Simulation summary

Formula	Symmetry	Case	Theory	Change in electron potential energy across the fault in the direction of the cation face [eV]
BN	P63mc	I3 (T2) stacking fault on (0001)	PBEsol on r2SCAN geometries	-0.091
SiC	P6_3mc	stacking fault with Zhdanov notation (1,2) on (0001), 4H polytype, stacking in Zhdanov notation, counted towards the silicon face	LDA on r2SCAN geometries	0.060
GaAs	P6_3mc	(0001) I2 intrinsic stacking fault	HSE06 on r2SCAN geometries	-0.004